HSE06+D3 run on CaMgP2Se6 (space group R3), sheet, 1 layer finished: mean distance to the nearest neighbour = 2.322 Å, height between the outermost atoms = 3.512 Å, lattice constant a = 6.585 Å
HSE06 run on Al1 Co1 Pt1 Ti1 (space group R3m), Sc dopant on a Ti site (Sc_Ti), 1 in 8 finished: calculated widest gap near the Fermi level = 0.496 eV, calculated gap between filled and empty levels = 0.000 eV
PET-MAD-S 1.6 (machine-learned potential) run on Pt2GaSi (space group P21/m) finished: formation energy = -0.75 eV per atom
r²SCAN run on C7 Hf6 Ti1 (space group R-3m), neutral interstitial H atom (H_i), 42-atom cell, from the pure elements finished: formation energy = 0.52 eV
HSE06 run on wurtzite MgSe (space group P63mc), Bi dopant on a Se site (Bi_Se), 1 in 36 finished: substitution energy = 4.02 eV
PBEsol run on Cu2 Ga1 La2 (space group P4/mbm), (101) facet, 5.2 Å film (remark: doubtful) finished: density of states within about 0.2 eV of the Fermi level = 0.834 states/eV per atom
r2SCAN+SOC run on C2 N2 Nb1 Ta3 (space group P-6m2), (11-20) facet, 6.0 Å film (remark: doubtful: it includes the strain energy of another functional's geometry) finished: surface energy = 2.93 J/m²
PBEsol run on FeB-type ZrSi finished: calculated band gap = 0.00 eV [expt.: band gap = 0 eV (B27, metallic, no gap)]
HSE06 run on Pb3 S5 Sn2 (space group C2/m), (100) facet, 10.6 Å film finished: surface energy = 0.37 J/m²
HSE03 run on Ir1 Mg1 Sc2 (space group P4/mmm), (110) facet, 8.8 Å film finished: density of states within about 0.2 eV of the Fermi level = 0.644 states/eV per atom
r²SCAN run on Hf1 Sc2 Zn6 (space group P6/mmm), neutral Sc-on-Zn antisite (Sc_Zn), 27-atom cell, from the pure elements finished: formation energy = 1.35 eV
r2SCAN+rVV10 run on Tl2ZrSe3 (space group P21/m) finished: mean electron effective mass = 0.79 electron masses
SevenNet-l3i5 (machine-learned potential) run on H4 Pd1 Rb2 (space group P42/mnm) finished: bulk modulus = 16 GPa
r²SCAN run on orthorhombic UB2C, (001) facet, 8.1 Å film finished: surface energy = 3.16 J/m²
PET-OMat-S (machine-learned potential) run on Ge4 La1 Ni6 (space group P-6m2), Zn dopant on a Ge site (Zn_Ge) (9-fold site), 1 in 12 finished: substitution energy = 0.88 eV
r²SCAN run on Hf3 In1 N1 (space group Cmcm), Sn dopant on an In site (Sn_In), 1 in 6 finished: density of states within about 0.4 eV of the Fermi level = 0.452 states/eV per atom